First-principles data

compound	space group	theory	specific surface energy [J/m²]
Hf3AlN2(10-11) surface	P63/mmc, No. 194	r2SCAN	2.00